Q: What does PET-OMat-S (machine-learned potential) give for hexagonal Ti3Ni3GeSi2 in P-62m?
A: The C44 is 111.0 GPa, the Poisson's ratio (Voigt–Reuss–Hill average) is 0.286, the polycrystalline longitudinal elastic wave velocity v_l is 6.584 km/s, the shear sound speed (polycrystalline) is 3.604 km/s and the Debye temperature from elastic wave velocities is 502.7 K.

Q: What does hybrid DFT (HSE06) give for Ca3Al2GaSi2TaO14 in C2?
A: The E_f is -3.0 eV per atom.